{"formula": "Si30B8O72 glass (a borosilicate with cation ratio B:Si = 4:15)", "case": "reaction B-O + H2O → B-OH + H-O of one molecule with one B-O bond, transition-state structure at a typical bond of length 1.36 Å, where the B under attack has 3 O neighbors and the departing O has 1 B and 1 Si, at 150° to the bond", "xc": "r2SCAN+rVV10", "remark": "the glass is a bond-switching model", "Bader charge on the attacked B atom [e]": 2.44, "Bader effective charge of the departing O atom [e]": -1.53, "Bader charge on the O atom of the molecule [e]": -1.36, "net atomic charge of the transferred H from Bader analysis [e]": 0.65}
{"formula": "amorphous Si28B24N54C8H10 cell representing SiBCN with 8 at.% H", "case": "reaction B-N + H2O → B-OH + H-N of one molecule with one B-N bond, at one 1.45 Å bond picked for a low transition state, with the attacked B bonded to 3 N, and the leaving N to 1 H and 2 B at angles of 104° and 118° to the bond, in the product", "xc": "r2SCAN+rVV10", "remark": "the glass is a bond-switching model; the attacked bond doesn't fully break", "Bader charge on the attacked B atom [e]": 2.32, "Bader effective charge of the departing N atom [e]": -1.73, "Bader charge on the O atom of the molecule [e]": -1.40, "net atomic charge of the transferred H from Bader analysis [e]": 0.45}
{"formula": "BPSG oxide with atomic ratios B/Si = 3/14 and P/Si = 2/14 (simulation cell Si28B6P4O75)", "case": "reaction B-O + H2O → B-OH + H-O of one molecule with one B-O bond, at one 1.37 Å bond picked for a low transition state, with the attacked B bonded to 3 O, and the leaving O to 1 B and 1 Si at an angle of 123° to the bond, at the transition state", "xc": "r2SCAN+rVV10", "remark": "the glass is a bond-switching model", "Bader charge on the attacked B atom [e]": 2.45, "Bader effective charge of the departing O atom [e]": -1.51, "Bader charge on the O atom of the molecule [e]": -1.45, "net atomic charge of the transferred H from Bader analysis [e]": 0.66}
{"formula": "sp²-hybridized amorphous BN", "case": "reaction B-N + NH3 → B-NH2 + H-N of one molecule with one B-N bond, at one 1.48 Å bond picked for a low transition state, with the attacked B bonded to 3 N, and the leaving N to 3 B at angles of 102° and 143° to the bond, before the molecule comes", "xc": "r2SCAN+rVV10", "remark": "the glass is a bond-switching model", "Bader charge on the attacked B atom [e]": 2.28, "Bader effective charge of the departing N atom [e]": -2.26}